{"compound": "gas-phase dissociation RuCpMe(CO)2⁺ → RuMe(CO)2⁺ + Cp", "method": "ωB97M-V//ωB97X-D3(BJ)", "remark": "not checked against measurements", "dissociation energy at 0 K [eV]": 3.63}
{"compound": "gas-phase dissociation SiEt3⁺ → SiEt2 + C2H5⁺", "method": "ωB97M-V//ωB97X-D3(BJ)", "remark": "not checked against measurements", "dissociation energy at 0 K [eV]": 4.54}
{"compound": "unimolecular decomposition of the isolated Ni(CO)(N2) cation to Ni(CO) + N2⁺", "method": "ωB97M-V//ωB97X-D3(BJ)", "remark": "not checked against measurements; unsure, as CCSD(T) disagrees; the double hybrid and the other functionals disagree", "dissociation energy at 0 K [eV]": 9.95}
{"compound": "gas-phase dissociation Ge(NHMe)(NEtMe)⁻ → Ge(NEtMe)⁻ + NHMe", "method": "ωB97M-V//ωB97X-D3(BJ)", "remark": "not checked against measurements; a ground state's spin is unsure; the ion is at best metastable", "dissociation energy at 0 K [eV]": 2.80}
{"compound": "F⁺ elimination from FSO3H⁺ in vacuum to yield SO2(OH)", "system": "parent molecule: fluorosulfonic acid", "method": "ωB97M-V//ωB97X-D3(BJ)", "remark": "not checked against measurements", "dissociation energy at 0 K [eV]": 9.93}
{"compound": "gas-phase dissociation Ti(NEt2)2⁺ (rearranged) → Ti(NEt2) + NEt2⁺ (rearranged)", "method": "ωB97M-V//ωB97X-D3(BJ)", "remark": "not checked against measurements; a ground state's spin is unsure", "dissociation energy at 0 K [eV]": 3.42}
{"compound": "the gas-phase dissociation TaF4Cl⁺ → TaF3Cl + F⁺", "method": "ωB97M-V//ωB97X-D3(BJ)", "remark": "not checked against measurements", "dissociation energy at 0 K [eV]": 11.96}
{"compound": "the gas-phase dissociation RuBr⁺ → Ru⁺ + Br", "method": "ωB97M-V//ωB97X-D3(BJ)", "remark": "not checked against measurements; includes a large, rough spin-orbit shift; an atom's spin-orbit lowering may be too small", "dissociation energy at 0 K [eV]": 2.04}
{"compound": "reaction WF3Cl3⁺(g) → WF3Cl2⁺(g) + Cl(g)", "method": "ωB97M-V//ωB97X-D3(BJ)", "remark": "not checked against measurements", "dissociation energy at 0 K [eV]": 0.58}
{"compound": "gas-phase dissociation V(OiPr)3⁻ → V(OiPr)2 + OiPr⁻", "method": "ωB97M-V//ωB97X-D3(BJ)", "remark": "not checked against measurements", "dissociation energy at 0 K [eV]": 2.69}
{"compound": "H⁺ elimination from SnH2F2⁺ in vacuum to yield SnHF2", "method": "ωB97M-V//ωB97X-D3(BJ)", "remark": "not checked against measurements", "dissociation energy at 0 K [eV]": 4.78}
{"compound": "gas-phase dissociation CF3CH=CHF⁻ → CF3CHCF⁻ + H", "system": "parent molecule: (E)-1,3,3,3-tetrafluoropropene", "method": "ωB97M-V//ωB97X-D3(BJ)", "remark": "not checked against measurements; the ion is at best metastable", "dissociation energy at 0 K [eV]": 2.05}